Simulation summary

NaYSeTe (space group I2_12_12_1, orthorhombic), -1.6% biaxial strain in the (001) plane by DFT-r2SCAN -> V/N 35 Å3/atom